[PBE] ZnCrTe2 (space group R-3m) (remark: not the ground state): magnetization M = 0.9 μB per atom
[LDA] Pd2Mn (space group Pnma), +1.5% strain applied along the [001] axis: magnetization M = 0.0 μB per atom
[PBE+U] VGa2Ni3O8 (space group R-3m): magnetization M = 0.5 μB per atom
[r2SCAN] CeGd3O4 (space group Amm2), at 15 GPa: magnetization M = 3.2 μB per atom
[revPBE] NbTiO4 (space group Imm2): magnetization M = 0.1 μB per atom
[PBE+U] Cr5Mn5Ni2O16 (space group Cm): magnetization M = 1.5 μB per atom
[PBE+U] Cr2TiLa4O12 (space group R-3): magnetization M = 0.0 μB per atom
[PBEsol] beta-Cu2As2O7: magnetization M = 0.2 μB per atom
[LDA] MnCd3As2I2 (space group P3m1), spin-polarized, FM: magnetization M = 0.6 μB per atom
[PBE] NiLa2Ge3 (space group P6/mmm): magnetization M = 0.0 μB per atom
[PBE] NiCo2Mn (space group Pmma), ε = +2% along [010], all other strain components zero: magnetization M = 1.4 μB per atom
[PBE+U] Mg2GeCrO5 (space group P4/nmm): magnetization M = 0.4 μB per atom